- Hf3NiSi3 in No. 12: HSE theoretical band-gap energy 0.00 eV